DFT results

HSE06 predicts that a neutral Ge vacancy (next to 2 Ge and 2 Sn) in SnGe3 in Cmcm (32-atom cell) has a density of states within about 0.4 eV of the Fermi level of 0.155 states/eV per atom.

HSE06 predicts that cobalt substituting for gallium (Co_{Ga}) in D019 Mn₃Ga in No. 194 (on 1 of 6 sublattice sites) (remark: not the ground state) has a density of states within about 0.4 eV of the Fermi level of 0.376 states/eV per atom, a spin polarisation near the Fermi level of -29.80 %, a net spin moment of the cell of 73.97 μB and a largest spin moment on one atom of 4.125 μB.

HSE06 predicts that Zr2ZnPd8Ag in I4mm (middle pair) has a density of states within about 0.4 eV of the Fermi level of 0.157 states/eV per atom.

r²SCAN+rVV10 predicts that chlorine substituting for selenium (Cl_{Se}) in Zr₃Ti₃CoSe₂ in No. 189 (Cl doping level: 8.33%) has a density of states within about 0.4 eV of the Fermi level of 0.723 states/eV per atom.

PBEsol predicts that a neutral missing vanadium atom (Va_{V}) (next to 4 Mo, 4 Rh and 6 V) in V₃Mo₂Rh in No. 123 (periodic cell with 24 atoms) has a density of states within about 0.4 eV of the Fermi level of 0.873 states/eV per atom.

r2SCAN gives silicon substituting for arsenic (Si_{As}) in Ti₄As₃ in No. 220 (on 1 of 12 sublattice sites) a density of states within about 0.4 eV of the Fermi level of 0.735 states/eV per atom.

rMS-RPBEl predicts that Ni₂AuSn₂ in No. 156 has a density of states within about 0.4 eV of the Fermi level of 0.390 states/eV per atom.

r2SCAN predicts that molybdenum substituting for palladium (Mo_{Pd}) (site 2 of 2) in Pd₂Al in No. 62 (Mo doping level: 12.5%) has a density of states within about 0.4 eV of the Fermi level of 0.523 states/eV per atom.

HSE12s gives titanium substituting for chromium (Ti_{Cr}) in Zr₂Cr₃Si in No. 194 (on 1 of 18 sublattice sites) (remark: doubtful: the cells may differ in a second way, such as a distortion that only some of them made, so their differences needn't come from the stated change) a density of states within about 0.4 eV of the Fermi level of 0.693 states/eV per atom.

vdW-DF3-opt1 predicts that a substitutional aluminum atom (Al_{Ag}) in face-centered cubic Ag (on 1 of 27 sublattice sites) (remark: doubtful) has a density of states within about 0.4 eV of the Fermi level of 0.318 states/eV per atom.

PBEsol predicts that Ta₂CoSi₂ in No. 12 has a density of states within about 0.4 eV of the Fermi level of 0.517 states/eV per atom.

PBEsol gives lithium substituting for copper (Li_{Cu}) in Rh₃Cu in No. 139 (on 1 of 8 sublattice sites) a density of states within about 0.4 eV of the Fermi level of 1.151 states/eV per atom.

BEEF-vdW gives As substituting for Si (5-fold site) in LaFeSi2 in Cmcm (1 in 16) a density of states within about 0.4 eV of the Fermi level of 0.588 states/eV per atom.

r²SCAN+D3(BJ)-ATM predicts that a neutral missing aluminum atom (v_{Al}) in Zr₃RhCu₂Al₃ in No. 157 (periodic cell with 27 atoms) has a density of states within about 0.4 eV of the Fermi level of 0.674 states/eV per atom.

r²SCAN+SOC predicts that In4Se3S2 in C2/m has a density of states within about 0.4 eV of the Fermi level of 0.234 states/eV per atom.

MS2 gives Zr₅Te₄ in No. 87 a density of states within about 0.4 eV of the Fermi level of 0.654 states/eV per atom.

PBEsol predicts that a neutral N interstitial in LaRuPd2Al4 in R-3m (32-atom cell) has a density of states within about 0.4 eV of the Fermi level of 0.385 states/eV per atom.

TASK predicts that Y₂Pd₂Al in No. 127 has a density of states within about 0.4 eV of the Fermi level of 0.536 states/eV per atom.

TASK predicts that lead substituting for arsenic (Pb_{As}) in AsP in No. 11 (on 1 of 16 sublattice sites) has a density of states within about 0.4 eV of the Fermi level of 0.092 states/eV per atom.

r2SCAN gives O substituting for C in Ti2VCN2 in I4mm (1 in 5) a density of states within about 0.4 eV of the Fermi level of 0.432 states/eV per atom, a spin polarisation near the Fermi level of 21.91 %, a net spin moment of the cell of 6.107 μB and a largest spin moment on one atom of 1.371 μB.

HSE06 gives K2Na2CuPdS4 in Cm a density of states within about 0.4 eV of the Fermi level of 0.182 states/eV per atom.

r²SCAN+SOC predicts that zirconium substituting for niobium (Zr_{Nb}) in TiTaNbMo₆ in No. 42 (on 1 of 4 sublattice sites) has a density of states within about 0.4 eV of the Fermi level of 0.711 states/eV per atom.

WC gives niobium substituting for cobalt (Nb_{Co}) in PdCoO₂ delafossite (Nb doping level: 14.3%) (remark: doubtful: the average over energy may be far from the value at the Fermi level itself, and can even change the other way) a density of states within about 0.4 eV of the Fermi level of 0.425 states/eV per atom.

r2SCAN predicts that B substituting for C (site 2 of 2) in Ti5C4N in R-3m (1 in 16) has a density of states within about 0.4 eV of the Fermi level of 0.189 states/eV per atom.

r²SCAN+SOC predicts that Pt₄CuSe₈ in No. 166 (remark: doubtful: the k-mesh, or the interpolation on it, may be too coarse) has a density of states within about 0.4 eV of the Fermi level of 0.260 states/eV per atom.

HSE06 gives ordered Sc₃SiTe₁.₅Se₀.₅ in No. 2 a density of states within about 0.4 eV of the Fermi level of 0.300 states/eV per atom.

PBEsol predicts that Mn₃Co in No. 139 (remark: doubtful) has a density of states within about 0.4 eV of the Fermi level of 1.099 states/eV per atom, a spin polarisation near the Fermi level of 12.57 % and a largest spin moment on one atom of 1.711 μB.

AM05 gives a neutral magnesium-on-zinc antisite (Mg_{Zn}) in ordered Mg₀.₈₇₅Zn₀.₁₂₅ in No. 156 (periodic cell with 72 atoms) a density of states within about 0.4 eV of the Fermi level of 0.362 states/eV per atom.

PBEsol gives a neutral Pt vacancy (next to 12 Ni) in MnPt3Ni8 in P2/m (24-atom cell) a density of states within about 0.4 eV of the Fermi level of 1.473 states/eV per atom, a spin polarisation near the Fermi level of -35.68 %, a net spin moment of the cell of 17.78 μB and a largest spin moment on one atom of 3.181 μB.

PBEsol predicts that Hf substituting for La (site 1 of 2) in La3TiPd12 in P4/mmm (1 in 6) has a density of states within about 0.4 eV of the Fermi level of 0.270 states/eV per atom.

PBEsol gives Hf substituting for Ti (7-fold site) in Ti5Se4 in I4/m (1 in 15) a density of states within about 0.4 eV of the Fermi level of 0.732 states/eV per atom.

HISS gives Sr2Pd4Zn3Al in P-4m2 a density of states within about 0.4 eV of the Fermi level of 0.290 states/eV per atom.